DFT results

## ScCoRuAl [F-43m]
r2SCAN meta-GGA results
largest sphere-integrated spin magnetic moment: 0.94 Bohr magnetons